Calculated properties

gaseous GeMe3(NSi2H6) (name: (disilylamino)trimethylgermane) was studied in ωB97X-D3(BJ), where its Ge partial atomic charge (Hirshfeld) equals 0.46 e, its Hirshfeld charge q(CH3) of each methyl ligand equals -0.06 e and its Hirshfeld charge on the disilylamido ligand equals -0.26 e.
Pb-doped polar orthorhombic HfO2 (Pca2₁) with Pb on 6.25% of cation sites and charge-compensating vacancies on 3.12% of O sites (σ = 0, Hf30Pb2O62 SQS (one configuration), monodomain, direction 1 = longest axis, direction 3 = +P defined from the fluorite structure) was studied in DFT-PBEsol (remark: not checked against measurements), where its elastic tensor component C11 equals 344 GPa, its elastic tensor component C22 equals 338 GPa, its elastic tensor component C33 equals 339 GPa, its elastic tensor component C23 equals 112 GPa, its elastic tensor component C13 equals 100 GPa and its elastic tensor component C12 equals 125 GPa.
Within PBE0-D3(BJ), the gas-phase reaction W(NEtMe)6 + NH3 → W(NH2)(NEtMe)5 + HNEtMe is found to have an imaginary frequency of the transition state (absolute value) of 121 cm-1, a r‡(N···H), breaking of 1.039 Å, a r‡(W···N), breaking of 2.763 Å, a length of the incipient N-H bond at the first-order saddle point of 1.696 Å and a length of the incipient W-N bond at the first-order saddle point of 2.261 Å.
Within DFT-PBEsol, Sc:Hf0.5Zr0.5O2 in the antipolar Pbca phase, 6.25 cation% Sc, with compensating V_O on 1.56% of O sites (-2% biaxial strain relative to the polar phase's (001) plane, lowest-energy orientation for this phase, one Hf15Zr15Sc2O63 SQS cell) (remark: not checked against measurements) is found to have a total energy difference with respect to the Pca2_1 ferroelectric film of -41.4 meV per formula unit.
wurtzite Al0.67Sc0.33N with La on 8.33% of the cation sites ((0001) film at -2% biaxial strain, one quasi-random Al28Sc16La4N48 cell, single domain) was studied in DFT-PBEsol (remark: not checked against measurements), where its elastic tensor component C11 equals 250 GPa, its elastic tensor component C12 equals 142 GPa, its elastic tensor component C13 equals 119 GPa, its elastic tensor component C33 equals 224 GPa and its elastic tensor component C44 equals 64 GPa.
Se on O's site in monoclinic ZrO2 (space group P21/c) (in its lowest form at each charge) was studied in DFT-HSE06 (remark: not checked against measurements), where its relaxation volume in charge state 0 equals 6.2 Å^3, its biaxial strain coefficient of the formation energy, (001) plane, tensile strain positive, charge state q = 0 equals -347 meV/% and its ∂E_form/∂ε for [100] uniaxial loading with free lateral relaxation, tensile strain positive, charge 0 equals -20 meV/%.
Within ωB97M-V//r²SCAN+rVV10, N2H4 adsorbed on α-quartz SiO2(0001) with 9.7 geminal silanols per nm² (coverage 0.70 per nm², intact) (remark: the same calculation in r2SCAN+rVV10 missed its lab check) is found to have an energy of adsorption, negative when adsorption is favorable of -0.62 eV.
Within r²SCAN on r²SCAN+rVV10 geometries, a surface O atom (bonded to Zn and 2 Ga, and to Zn of the adsorbate; 0.6 Å below the adsorbate-free surface's top heavy atom) beside the adsorbed product of the step O-H* + ZnEt2 → O-ZnEt* + C2H6 on amorphous InGaZnO4 with 6.9 OH groups/nm² (coverage 0.86 × 10¹⁴ cm⁻²) (remark: one small patch, and a learned potential made the glass; the surface is metastable, as it has a lower form; the product may have lower forms) is found to have an initial-state Bader charge of O (no core hole) of -1.28 e and an atoms-in-molecules (AIM) charge on O with the core vacancy present and its charge counted of -0.80 e.
Within HSE06+rVV10 on r²SCAN+rVV10 geometries, one Au atom adsorbed on 4% biaxially tensile-strained free-standing pristine monolayer h-BN (remark: the same calculation in r2SCAN+rVV10 missed its lab check) is found to have a binding energy at the most stable site, relative to the free atom (positive = bound) of 0.39 eV and a penetration transition-state energy vs. free atom of 6.79 eV.
Within ωB97M-V//ωB97X-D3(BJ), gaseous GeCl3(O2CH) (name: trichloro(formato)germane) (remark: not checked against measurements) is found to have a vertical IE of 11.30 eV, an ionization energy (adiabatic) of 10.46 eV, a vertical electron affinity (VEA) of 0.32 eV, an EA_ad of 1.95 eV and a vertical detachment energy (VDE) of the anion of 3.72 eV.
Within ωB97M-V//ωB97X-D3(BJ), gaseous AsHBr2 (name: dibromoarsine) is found to have a vertical IE of 9.96 eV.
a slab model of the monoclinic HfO2 (011) surface (P21/c, free-standing, 8 cation layers) (clean surface) was studied in one-shot HSE06 on r²SCAN+rVV10 orbitals and geometries (remark: not checked against measurements; the k-mesh can miss a band edge), where its energy from the valence band maximum to the vacuum level (average of both surfaces) equals 7.11 eV, its χ (mean of both faces) equals 1.60 eV and its calculated VBM–CBM gap (counting any surface states) equals 5.5 eV.
One He atom in porous OSG (SiCOH) with CH3/Si = 2/3 (Si27C18O45H54 cell) (static geometry at the minimum-energy site of one simulation cell, centre 2.72 Å from the closest atom of the guest-free glass, closest contact He···H = 2.75 Å) was studied in r²SCAN+rVV10 (remark: the glass is a bond-switching model), where its highest harmonic frequency from the guest-only partial Hessian equals 110 cm-1.
a (110)-oriented pentamolybdenum trisilicide surface (space group I4/mcm, tetragonal) (outer planes as cut: Mo2/Mo2Si2/Mo2/Si at depths of 0.0/1.4/2.7/3.6 Å, axes: 9.7 × 9.7 × 4.9 Å) was studied in optB88-vdW//rev-vdW-DF2 (remark: not checked against measurements), where its specific surface energy (at mid-range chemical potentials) equals 3.1 J m-2.
Within DFT-r2SCAN, Ti on In's site near the interface of amorphous HfO2 on amorphous In2O3 (3.0 Å into the amorphous In2O3 from interface 1) (remark: one site in one model; shallow levels aren't counted) is found to have a stable charge state at the a-In2O3 VBM of 3 e and a charge state of lowest formation energy at the conduction band minimum of amorphous In2O3 of 1 e.
H_i–V_Mg in magnesium oxide (q = +1, S = 1, approx. Cs point group) was studied in r²SCAN on HSE06 geometries (remark: HSE06, which gave the structure, may spread the hole too far), where its total net spin on hydrogen atoms equals 0.00 electrons, its total net spin on magnesium atoms equals -0.05 electrons and its total net spin on oxygen atoms equals 2.05 electrons.
Within PBE0-D3(BJ)//ωB97X-D3(BJ), the gas-phase dissociative electron attachment e⁻ + MoO(acac)2 → Mo(acac)2 + O⁻ (acac: acetylacetonato) (remark: not checked against measurements) is found to have a 0 K thermochemical threshold energy of 4.33 eV.
An O atom (bonded to O, and to Ru of the surface) of intact adsorbed O3 on (2×2)-O/Ru(0001) (0.25 ML, hcp hollow) (coverage 0.99 × 10¹⁴ cm⁻²) was studied in r²SCAN ΔSCF on r²SCAN+rVV10 geometries (remark: not checked against measurements; at best metastable, as a reacted form is lower), where its O 1s XPS BE shift (ref. O bonded to O in O3 gas, adsorbate-free surface WF added) equals -5.71 eV, its oxygen 1s binding energy shift excluding final-state relaxation (measured from O bonded to one neighbouring O in O3 vapour, aligned to the vacuum level by adding the adsorbate-free work function) equals -0.81 eV and its O 1s binding-energy shift due to final-state effects (relative to O bonded to O in O3 gas, with the adsorbate-free surface's work function added) equals -4.90 eV.
Within ωB97M-V//ωB97X-D3(BJ), gaseous BCl2(AsH3) (name: (arsine)dichloroboron) is found to have a B 2s weight in the excess-electron MO of the relaxed anion of 36 %, a B 2p weight in the excess-electron MO of the relaxed anion of 22 %, a Cl 3p weight in the excess-electron MO of the relaxed anion of 17 %, a H 1s weight in the excess-electron MO of the relaxed anion of 11 %, an excess-electron orbital weight outside the occupied free-atom shells (relaxed anion) of 8 % and a r_rms of the extra electron's orbital in the relaxed anion of 2.2 Å.
Within RPBE//r²SCAN+rVV10, the reaction Si2H6(g) + H* → SiH3* + SiH4(g) (exchange with a surface group; the molecule's Si atom gives one of its own H atoms to the leaving group, and takes the surface's) at a surface Si atom on H-covered Si(111) (1.15 nm² cell) (remark: not checked against measurements; a higher saddle may lie on the way) is found to have an E_a (relative to the adsorbed state) of 1.74 eV, a transition state energy with respect to the isolated reactants of 1.93 eV, a ΔE‡_rev (adsorbed products) of 1.90 eV and a maximum uphill energy along the full pathway through desorption, from any state to any later one of 1.93 eV.
O2* → 2 O* on Co/Si-terminated CoSi(100) was studied in harmonic transition-state theory on optB88-vdW//rev-vdW-DF2 (remark: the same calculation in rev-vdW-DF2 missed its lab check on barriers; it probably has a faster way to split), where its log10 of the forward rate constant in s⁻¹ at 200 °C equals 12.4, its log10 of the forward rate constant in s⁻¹ at 300 °C equals 12.5, its log10 of the forward rate constant in s⁻¹ at 400 °C equals 12.6, its log10 of the backward rate constant in site⁻¹ s⁻¹ at 300 °C and unit coverages equals -17.8 and its common logarithm of the reaction probability per molecule striking the surface from the gas at 300 °C equals 0.0.
gaseous VOBr3 (name: tribromooxovanadium) was studied in ωB97M-V without VV10//ωB97X-D3(BJ) (remark: not checked against measurements), where its isotropic static electronic polarizability equals 15.6 Å^3.
Within DFT-PBEsol, ruthenium aluminide (space group Pm-3m, cubic) (stretched along [100], otherwise unconstrained) is found to have a true stress at 15% elongation of 23.4 GPa, a true stress at 16.2% elongation of 23.0 GPa and a true stress at 17.5% elongation of 21.9 GPa.
Si–N bond cleavage by H3PO4 at Si(OH)2-NH in the Si(OH)2NH(SiH2NH) ring (silicon nitride cluster model) in aqueous solution (associative pathway, 3 additional explicit waters, etchant concentration 1 mol/L) was studied in ωB97M-V/SMD//B3LYP-D4 (remark: this method missed its lab check; rough, as its top isn't a saddle; ωB97M-V's Si-N barriers are far below those from measured etch rates), where its activation free energy at 25 °C (largest rise from the reactants or any earlier minimum) equals 11.2 kJ mol⁻¹ and its log10 of the reaction rate per bond in 1/s from the Eyring equation at 25 °C with 1 M etchant equals 10.8.